Calculated properties

| Crystal | Space group | System | Functional | Remark | Result |
|---|---|---|---|---|---|
| AuCuInGaTe3Se | P1 | - | HSE06 hybrid DFT | - | E_f -0.4 eV atom⁻¹ |
| Ga2GeTe | I-42d | - | HSEsol+SOC | - | atomic volume 26 Å³/atom |
| TiMo3N4 | P-3m1 | - | DFT (PBEsol) | - | E_f -0.9 eV atom⁻¹ |
| Pb2GeSn | P3m1 | -2.4% biaxial strain in the (0001) plane, other dimensions held | r2SCAN meta-GGA | - | computed bandgap energy 0.0 eV |
| NaO2Cl | C2/c | uniaxial strain ∥ [001]: +1% | r2SCAN meta-GGA | - | lowest zone-centre optic mode frequency (negative when imaginary) 78.39 1/cm; ε∞ (isotropic average) 2.543; direction-averaged n(0) 1.595 |
| TiV2MoO6 | R3 | (11-20) plane strained biaxially by -2.4% | r2SCAN+rVV10 | doubtful | net magnetic moment μ 0.2 μB per atom |
| SnTe2 | I4/mmm | - | r2SCAN+rVV10 | - | atomic volume 32 Å³/atom |
| CsLiSnCl6 | P312 | - | r2SCAN meta-GGA | - | E_f -1.7 eV atom⁻¹ |